When Cs2RbI3 [I4/mmm, no. 139] is calculated with SevenNet-l3i5 (machine-learned potential), the second-order elastic constant C44 is 0.82 GPa.
When TbCoGa5 [P4/mmm] (+3.6% biaxial strain in the (100) plane) is calculated with PET-OMat-S (machine-learned potential), the volume is 18.4 Å³ per atom.
We ran PBEsol on InGaNAs [R3m, no. 160] and found that its density of states N(E) averaged over approximately E_F ± 0.2 eV is 0.104 states/eV per atom.
We ran PBEsol on Ag2TaNbO6 [R-3, no. 148] (+1% [0001] uniaxial strain) and found that its theoretical smallest direct gap is 1.444 eV.
We ran vdW-DF-C09 on Pb2MgSe2Te [P-3m1, no. 164] and found that its hole effective mass (harmonic mean over directions) is 0.211 mₑ.
When ScGe2SbTe5 [P3m1, no. 156] is calculated with r2SCAN, the m_e* is 0.20 mₑ.
When Ta5C2N3 [R-3m, no. 166] (at a pressure of 8 GPa) is calculated with vdW-DF-cx, the density of states N(E) averaged over approximately E_F ± 0.2 eV is 0.370 states/eV per atom.
We ran LDA on WReS3Se [Cm, no. 8] (remark: doubtful: it includes the strain energy of another functional's geometry) and found that its E_form is -0.77 eV per atom.
We ran PBEsol on VMoC2 [R-3m, no. 166] and found that its E_form is -0.24 eV per atom.
We ran r2SCAN on Cs2SnGeCl6 [P4/m, no. 83] and found that its theoretical band-gap energy is 0.72 eV.
We ran Tersoff (force field) on 4H-SiC (ε_biax = +2.4% in the (0001) plane, all other strains zero) and found that its strain energy per atom is 21.22 meV per atom and its mean in-plane stress (negative in compression) is 13.33 GPa.
When WRu3O8 [R-3, no. 148] is calculated with LAK (remark: doubtful: it includes the strain energy of another functional's geometry), the E_form is -1.48 eV per atom.
When HfTiO4 [Pmn2_1, no. 31] is calculated with PBE (remark: doubtful), the hole effective mass (harmonic mean over directions) is 4.015 mₑ.
When Pb2CuO3 [Immm, no. 71] is calculated with PBEsol, the volume is 14.8 Å³ per atom.
We ran PET-OMat-S (machine-learned potential) on CrTi3ZrN5 [I4mm] (-1.6% biaxial strain in the (001) plane) and found that its strain energy per atom is 9.304 meV per atom and its mean in-plane stress (negative in compression) is -9.512 GPa.
We ran SevenNet-0 (machine-learned potential) on Sr2ZrTiS6 [P-3m1] and found that its second-order elastic constant C11 is 67.61 GPa, its second-order elastic constant C12 is 35.26 GPa, its second-order elastic constant C13 is 19.06 GPa, its second-order elastic constant C33 is 80.60 GPa and its second-order elastic constant C44 is -20.51 GPa.
We ran PBE on NbSiO4 [I-4m2, no. 119] (remark: doubtful: it includes the strain energy of another functional's geometry) and found that its E_form is -2.34 eV per atom.
When MgLu [Pm-3m] is calculated with PBEsol, the density of states N(E) averaged over approximately E_F ± 0.2 eV is 1.119 states/eV per atom and the mean magnitude of the group velocity on the Fermi surface is 3.660 10⁵ m/s.
When GeSi2O6 [C2, no. 5] is calculated with HSE06@PBE, the theoretical band-gap energy is 6.69 eV.
We ran PBEsol on Bi2ScAlO6 [P4/mmm] and found that its lowest optical phonon frequency at Γ (imaginary shown as negative) is -213.7 cm⁻¹.
We ran PBE+D3(BJ) on 1T-HfS2 (-0.8% (0001) biaxial strain) and found that its lowest optical phonon frequency at Γ (imaginary shown as negative) is 153.9 cm⁻¹, its mean high-frequency relative permittivity is 9.300 and its directionally averaged long-wavelength refractive index is 3.050. In experiments on unstrained HfS2 (P-3m1), the electronic permittivity is 6.2 (in the basal plane, infrared reflectivity) and the refractive index is 2.49.
We ran PBE on Ca4Co13B4 [Cmmm, no. 65] and found that its magnetization M is 0.68 Bohr magnetons per atom.
When LaScO3 [C2/m, no. 12] is calculated with PBE, the E_form is -3.38 eV per atom.
When BiCrS2Br2 [Pmm2, no. 25] (+2.4% [010] uniaxial strain) is calculated with vdW-DF2, the magnetization M is 0.50 Bohr magnetons per atom.